First-principles data

[DFT-PBEsol] C11b Hf2Cu, neutral antisite hafnium on the copper sublattice (Hf_Cu), simulation box of 27 atoms: DOS within ~0.4 eV of EF = 0.800 states/eV per atom
[DFT-PBEsol] tetragonal ordered Cs0.5Rb0.5Cl in P4/mmm: mean atomic volume = 38 Å^3/atom
[PET-OMat-S (machine-learned potential)] rhombohedral ordered K0.5Na0.5I in R-3m: lowest q = 0 optical phonon frequency ν_opt (minus sign if imaginary) = 46.21 1/cm
[DFT (LDA)] MgCd2Zn2S5 in R3m, Se substituting for S (site 2 of 5), 1 in 20 (remark: doubtful: it includes the strain energy of another functional's geometry): substitution energy = 0.7 eV